First-principles data

| compound | theory | formation energy from the elements [eV/atom] |
|---|---|---|
| pyrochlore Y2Ge2O7 | HSE | -2.71 |